Q: What does HSE12s give for In3Ga4P4As3 [R3m] (on the lattice of In3Al4P4As3)?
A: The computed energy band gap is 0.9 eV.

Task: estimate the r²SCAN+SOC result for MoIrSi [#74].
Answer: computed energy band gap 0.0 eV